Computed values

| Compound | Symmetry | Functional | Remark | Result | observed |
|---|---|---|---|---|---|
| geikielite (MgTiO₃) | No. 148 | r2SCAN+rVV10 | - | κ_lat along the a axis at 300 K from the phonon Boltzmann equation in r2SCAN 13.37 W/m-K; κ_lat,b (300 K, BTE, r2SCAN) 13.37 W/m-K; c-axis κ_lat at 300 K from first-principles Boltzmann transport (r²SCAN) 12.35 W/m-K; phonon mean free path at 50% cumulative lattice thermal conductivity at 300 K (BTE, r2SCAN) 53.0 nm; κ_L (avg., isotopically pure, 300 K, r2SCAN-BTE) 13.19 W/m-K; fractional four-phonon contribution to the inverse lifetime of heat-carrying phonons at 300 K from Boltzmann transport theory at the r2SCAN level 4.1 % | thermal conductivity 6.7 W/(m K) (ceramic, 298 K, 1.7% porosity) |
| KGd₂AgS₄ (potassium gadolinium silver sulfide) | No. 63 | r2SCAN | without scattering by spins | κ_lat along the a axis at 300 K from the phonon Boltzmann equation in r2SCAN 2.52 W/m-K; κ_lat,b (300 K, BTE, r2SCAN) 1.47 W/m-K; c-axis κ_lat at 300 K from first-principles Boltzmann transport (r²SCAN) 1.54 W/m-K; κ_L (avg., isotopically pure, 300 K, r2SCAN-BTE) 1.85 W/m-K; LTC in the direction of easiest heat flow at 300 K from the phonon Boltzmann equation at the r2SCAN level 2.52 W/m-K | - |
| Al1 S1 Si1 | No. 166 | r2SCAN+D4 | - | κ_lat along the a axis at 300 K from the phonon Boltzmann equation in r2SCAN 43.50 W/m-K; κ_lat,b (300 K, BTE, r2SCAN) 43.50 W/m-K; c-axis κ_lat at 300 K from first-principles Boltzmann transport (r²SCAN) 3.13 W/m-K; fractional four-phonon contribution to the inverse lifetime of heat-carrying phonons at 300 K from Boltzmann transport theory at the r2SCAN level 6.7 %; phonon mean free path at 50% cumulative lattice thermal conductivity at 300 K (BTE, r2SCAN) 83.1 nm; κ_L (avg., isotopically pure, 300 K, r2SCAN-BTE) 30.65 W/m-K | - |
| O3-NaScO₂ | No. 166 | r2SCAN | - | κ_lat along the a axis at 300 K from the phonon Boltzmann equation in r2SCAN 15.40 W/m-K; κ_lat,b (300 K, BTE, r2SCAN) 15.40 W/m-K; c-axis κ_lat at 300 K from first-principles Boltzmann transport (r²SCAN) 6.93 W/m-K; phonon mean free path at 50% cumulative lattice thermal conductivity at 300 K (BTE, r2SCAN) 15.7 nm; κ_L (avg., isotopically pure, 300 K, r2SCAN-BTE) 12.58 W/m-K; fractional four-phonon contribution to the inverse lifetime of heat-carrying phonons at 300 K from Boltzmann transport theory at the r2SCAN level 8.7 % | - |
| Ge2 Na1 O6 Sc1 | No. 15 | r2SCAN | - | κ_lat along the a axis at 300 K from the phonon Boltzmann equation in r2SCAN 2.59 W/m-K; κ_lat,b (300 K, BTE, r2SCAN) 2.69 W/m-K; c-axis κ_lat at 300 K from first-principles Boltzmann transport (r²SCAN) 3.98 W/m-K; phonon mean free path at 50% cumulative lattice thermal conductivity at 300 K (BTE, r2SCAN) 14.8 nm; κ_L (avg., isotopically pure, 300 K, r2SCAN-BTE) 3.07 W/m-K; fractional four-phonon contribution to the inverse lifetime of heat-carrying phonons at 300 K from Boltzmann transport theory at the r2SCAN level 20.5 % | - |
| MgSnP₂ (magnesium tin phosphide) | No. 122 | r2SCAN+rVV10 | - | κ_lat along the a axis at 300 K from the phonon Boltzmann equation in r2SCAN 17.90 W/m-K; κ_lat,b (300 K, BTE, r2SCAN) 17.90 W/m-K; c-axis κ_lat at 300 K from first-principles Boltzmann transport (r²SCAN) 20.30 W/m-K; phonon mean free path at 50% cumulative lattice thermal conductivity at 300 K (BTE, r2SCAN) 240.8 nm; κ_L (avg., isotopically pure, 300 K, r2SCAN-BTE) 19.73 W/m-K; fractional four-phonon contribution to the inverse lifetime of heat-carrying phonons at 300 K from Boltzmann transport theory at the r2SCAN level 8.3 % | - |
| LiZn₂GaS₄ (lithium zinc gallium sulfide) | No. 121 | r2SCAN | - | κ_lat along the a axis at 300 K from the phonon Boltzmann equation in r2SCAN 15.07 W/m-K; κ_lat,b (300 K, BTE, r2SCAN) 15.07 W/m-K; c-axis κ_lat at 300 K from first-principles Boltzmann transport (r²SCAN) 16.40 W/m-K; phonon mean free path at 50% cumulative lattice thermal conductivity at 300 K (BTE, r2SCAN) 204.4 nm; κ_L (avg., isotopically pure, 300 K, r2SCAN-BTE) 16.08 W/m-K; fractional four-phonon contribution to the inverse lifetime of heat-carrying phonons at 300 K from Boltzmann transport theory at the r2SCAN level 9.9 % | - |
| Ga₈BiAs₇ (gallium bismuth arsenide) | No. 216 | r2SCAN | - | κ_lat along the a axis at 300 K from the phonon Boltzmann equation in r2SCAN 18.44 W/m-K; κ_lat,b (300 K, BTE, r2SCAN) 18.44 W/m-K; c-axis κ_lat at 300 K from first-principles Boltzmann transport (r²SCAN) 18.44 W/m-K; phonon mean free path at 50% cumulative lattice thermal conductivity at 300 K (BTE, r2SCAN) 112.7 nm; κ_L (avg., isotopically pure, 300 K, r2SCAN-BTE) 18.68 W/m-K; fractional four-phonon contribution to the inverse lifetime of heat-carrying phonons at 300 K from Boltzmann transport theory at the r2SCAN level 9.3 % | - |
| PbSb2O6-type CaSb₂O₆ | - | r2SCAN | - | κ_lat along the a axis at 300 K from the phonon Boltzmann equation in r2SCAN 16.06 W/m-K; κ_lat,b (300 K, BTE, r2SCAN) 16.06 W/m-K; c-axis κ_lat at 300 K from first-principles Boltzmann transport (r²SCAN) 6.28 W/m-K; phonon mean free path at 50% cumulative lattice thermal conductivity at 300 K (BTE, r2SCAN) 42.4 nm; κ_L (avg., isotopically pure, 300 K, r2SCAN-BTE) 12.95 W/m-K; fractional four-phonon contribution to the inverse lifetime of heat-carrying phonons at 300 K from Boltzmann transport theory at the r2SCAN level 3.8 % | - |
| ordered CuGaTe₁.₅Se₀.₅ | No. 5 | r2SCAN | - | κ_lat along the a axis at 300 K from the phonon Boltzmann equation in r2SCAN 9.35 W/m-K; κ_lat,b (300 K, BTE, r2SCAN) 8.73 W/m-K; c-axis κ_lat at 300 K from first-principles Boltzmann transport (r²SCAN) 8.84 W/m-K; phonon mean free path at 50% cumulative lattice thermal conductivity at 300 K (BTE, r2SCAN) 134.6 nm; κ_L (avg., isotopically pure, 300 K, r2SCAN-BTE) 9.14 W/m-K; fractional four-phonon contribution to the inverse lifetime of heat-carrying phonons at 300 K from Boltzmann transport theory at the r2SCAN level 13.1 % | - |
| InSe₃ (indium selenide) | No. 1 | r2SCAN+rVV10 | - | κ_lat along the a axis at 300 K from the phonon Boltzmann equation in r2SCAN 2.05 W/m-K; κ_lat,b (300 K, BTE, r2SCAN) 0.59 W/m-K; c-axis κ_lat at 300 K from first-principles Boltzmann transport (r²SCAN) 0.87 W/m-K; phonon mean free path at 50% cumulative lattice thermal conductivity at 300 K (BTE, r2SCAN) 14.3 nm; fractional four-phonon contribution to the inverse lifetime of heat-carrying phonons at 300 K from Boltzmann transport theory at the r2SCAN level 11.6 %; lattice thermal conductivity along the most conductive direction at 300 K (dispersion-corrected r2SCAN) 2.0 W/m-K | - |
| stillwellite-type SrBPO₅ | - | r2SCAN | - | κ_lat along the a axis at 300 K from the phonon Boltzmann equation in r2SCAN 0.98 W/m-K; κ_lat,b (300 K, BTE, r2SCAN) 0.98 W/m-K; c-axis κ_lat at 300 K from first-principles Boltzmann transport (r²SCAN) 3.31 W/m-K; phonon mean free path at 50% cumulative lattice thermal conductivity at 300 K (BTE, r2SCAN) 2.5 nm; κ_L (avg., isotopically pure, 300 K, r2SCAN-BTE) 1.79 W/m-K; fractional four-phonon contribution to the inverse lifetime of heat-carrying phonons at 300 K from Boltzmann transport theory at the r2SCAN level 20.1 % | - |
| chalcopyrite BeGeAs₂ | - | r2SCAN | - | κ_lat along the a axis at 300 K from the phonon Boltzmann equation in r2SCAN 46.36 W/m-K; κ_lat,b (300 K, BTE, r2SCAN) 46.36 W/m-K; c-axis κ_lat at 300 K from first-principles Boltzmann transport (r²SCAN) 45.25 W/m-K; phonon mean free path at 50% cumulative lattice thermal conductivity at 300 K (BTE, r2SCAN) 333.9 nm; κ_L (avg., isotopically pure, 300 K, r2SCAN-BTE) 48.71 W/m-K; fractional four-phonon contribution to the inverse lifetime of heat-carrying phonons at 300 K from Boltzmann transport theory at the r2SCAN level 6.0 % | - |
| BaHfN2 | P4/nmm | r2SCAN | - | κ_lat along the a axis at 300 K from the phonon Boltzmann equation in r2SCAN 7.56 W/m-K; κ_lat,b (300 K, BTE, r2SCAN) 7.56 W/m-K; c-axis κ_lat at 300 K from first-principles Boltzmann transport (r²SCAN) 4.21 W/m-K; phonon mean free path at 50% cumulative lattice thermal conductivity at 300 K (BTE, r2SCAN) 14.0 nm; κ_L (avg., isotopically pure, 300 K, r2SCAN-BTE) 6.48 W/m-K; fractional four-phonon contribution to the inverse lifetime of heat-carrying phonons at 300 K from Boltzmann transport theory at the r2SCAN level 10.9 % | - |
| CdZnSeS | R3m | r2SCAN+rVV10 | - | κ_lat along the a axis at 300 K from the phonon Boltzmann equation in r2SCAN 5.13 W/m-K; κ_lat,b (300 K, BTE, r2SCAN) 5.13 W/m-K; c-axis κ_lat at 300 K from first-principles Boltzmann transport (r²SCAN) 5.58 W/m-K; phonon mean free path at 50% cumulative lattice thermal conductivity at 300 K (BTE, r2SCAN) 90.1 nm; κ_L (avg., isotopically pure, 300 K, r2SCAN-BTE) 5.38 W/m-K; fractional four-phonon contribution to the inverse lifetime of heat-carrying phonons at 300 K from Boltzmann transport theory at the r2SCAN level 23.2 % | - |
| Ba₃Al₃P₅ (barium aluminum phosphide) | No. 167 | r2SCAN+rVV10 | - | κ_lat along the a axis at 300 K from the phonon Boltzmann equation in r2SCAN 1.27 W/m-K; κ_lat,b (300 K, BTE, r2SCAN) 1.27 W/m-K; c-axis κ_lat at 300 K from first-principles Boltzmann transport (r²SCAN) 1.63 W/m-K; phonon mean free path at 50% cumulative lattice thermal conductivity at 300 K (BTE, r2SCAN) 74.9 nm; κ_L (avg., isotopically pure, 300 K, r2SCAN-BTE) 1.39 W/m-K; fractional four-phonon contribution to the inverse lifetime of heat-carrying phonons at 300 K from Boltzmann transport theory at the r2SCAN level 5.2 % | - |